DFT results

DD-r²SCANH gives Se substituting for Cl (6-fold site) in RbCl2 (I4/mmm) (1 in 20) (remark: doubtful: the cell's symmetry or starting geometry may have kept it from a lower structure) a theoretical gap between filled and empty levels of 2.744 eV.
hybrid DFT (HSE06) gives the (001) surface of AgAsS (Pnma) (5.9 Å film) a theoretical band gap of 0.0 eV.
DD-r²SCANH gives a neutral Ba-site vacancy (V_{Ba}) in trigonal BaS3Sr2 (P-3m1) (24-atom host supercell) a theoretical gap between filled and empty levels of 0.000 eV and a largest spin moment on one atom of 0.185 μB.
DFT (LDA) gives tetragonal As2Pd4Sc (P42/mnm) (remark: doubtful: it includes the strain energy of another functional's geometry) a formation energy of -0.6 eV per atom.
vdW-DF2 gives tetragonal CoHfInTi (P4mm) (remark: doubtful) a magnetic moment of 0.2 μB per atom.
MS-B86bl gives a neutral Sn-site vacancy (V_{Sn}) in a sheet of O4PtSn (36-atom host supercell) a net spin moment of the cell of 4 μB and a largest spin moment on one atom of 0.379 μB.
r²SCAN+D3(BJ) gives trigonal HfS10Ti4 (P-3m1) a lattice constant a of 3.455 Å and a lattice constant c of 28.63 Å.
DFT-PBEsol predicts that orthorhombic CdCuMg3Si2Zn2 (Amm2) has a formation energy of -0.1 eV per atom.